First-principles data

[PBEsol] C14 ScOs2: formation energy = -0.36 eV/atom
[PBEsol] marokite (CaMn2O4): formation energy = -2.13 eV/atom
[r2SCAN0] tetragonal Ca2ZnSi2O7 (P-421m): formation energy = -3.06 eV/atom
[PBEsol] hexagonal Zn2Mo3O8 (P63mc): formation energy = -1.88 eV/atom